With rev-vdW-DF2, we obtain for Ru_4 cluster supported on a MoTe2 monolayer (most stable cluster geometry obtained, surface reaction not included) (remark: the same calculation in r2SCAN+rVV10 missed its lab check; rests on an intact structure that is metastable against reacting with the surface) an energy per atom relative to the bulk metal of 2.84 eV, a per-atom atomization energy of the supported cluster, to free atoms and the bare surface of 4.32 eV and an energy cost of dividing into two surface-bound clusters with 2 and 2 atoms of 4.08 eV. Calculations on a 2-atom Re cluster on Si(100)-(2×1), with one H on each dimer atom (lowest form found, including any reaction with the surface) with GGA-PBEsol (remark: the same calculation in r2SCAN+rVV10 missed its lab check; it reacts with the surface, and a lower structure may well be missing) yield an energy per atom relative to the bulk metal of 2.34 eV and a per-atom atomization energy of the supported cluster, to free atoms and the bare surface of 6.45 eV. Calculations on a 2-atom Co cluster on bare CoSi2(111), ending in a Si-Co-Si trilayer (most stable cluster geometry obtained, surface reaction not included) with r²SCAN+rVV10 (remark: this method missed its lab check; the flat form isn't level; the reference is hcp Co, though this method puts fcc lower) yield an energy per atom relative to the bulk metal of 0.19 eV. Calculations on Nb_6/1T-PtSe2 (monolayer) (most stable cluster geometry obtained, surface reaction not included) with r²SCAN+rVV10 (remark: this method missed its lab check; a much lower form may have been missed; a larger cell may hold a lower, longer shape; rests on an intact structure that is metastable against reacting with the surface; the flat form isn't level) yield an energy per atom relative to the bulk metal of 2.04 eV, a per-atom atomization energy of the supported cluster, to free atoms and the bare surface of 4.72 eV and an energy cost of dividing into two surface-bound clusters with 3 and 3 atoms of 2.34 eV. With GGA-PBEsol, we obtain for Cu_2 on clean C54 TiSi2(001) (lowest-energy configuration found, surface reaction allowed) (remark: the same calculation in r2SCAN+rVV10 missed its lab check; it reacts with the surface, and a lower structure may well be missing; the thin slab distorts; the surface is metastable, as it has a lower form) an energy per atom relative to the bulk metal of -0.46 eV and a per-atom atomization energy of the supported cluster, to free atoms and the bare surface of 4.54 eV. With r²SCAN+rVV10, we obtain for Re_3 on clean rutile TiO2(110) (most stable cluster geometry obtained, surface reaction not included) (remark: this method missed its lab check; depends on the slab's thickness) an energy per atom relative to the bulk metal of 3.26 eV and a per-atom atomization energy of the supported cluster, to free atoms and the bare surface of 4.70 eV. Calculations on the clean m-HfO2(-111) surface with an adsorbed Mg_6 cluster (most stable cluster geometry obtained, surface reaction not included) with r²SCAN+rVV10 (remark: this method missed its lab check; a larger cell may hold a lower, longer shape) yield an energy per atom relative to the bulk metal of 0.52 eV, a per-atom atomization energy of the supported cluster, to free atoms and the bare surface of 1.30 eV, an energy cost of dividing into two surface-bound clusters with 4 and 2 atoms of 0.64 eV and an energy cost of dividing into two surface-bound clusters with 3 and 3 atoms of 0.24 eV. Calculations on 2-atom Pd nucleus on a Ti(0001) substrate (most stable cluster geometry obtained, surface reaction not included) with r²SCAN+rVV10 (remark: this method missed its lab check; the slab's magnetism may be an artefact; this method wrongly makes the bulk metal magnetic) yield an energy per atom relative to the bulk metal of -0.67 eV. Calculations on Au_5 supported on β-Si3N4 (10-10) with 4.5 NH2 per nm² and 4.5 NH per nm² (most stable cluster geometry obtained, surface reaction not included) with GGA-PBEsol (remark: the same calculation in r2SCAN+rVV10 missed its lab check) yield an energy per atom relative to the bulk metal of 1.15 eV, a per-atom atomization energy of the supported cluster, to free atoms and the bare surface of 2.58 eV and an energy cost of dividing into two surface-bound clusters with 3 and 2 atoms of 0.29 eV.